crystal	functional	per-atom electron population of the occupied Se(4p) states	occupied Se 4p band centre relative to the VBM [eV]
NiAs-type magnesium selenide	r2SCAN	5.4	-2.10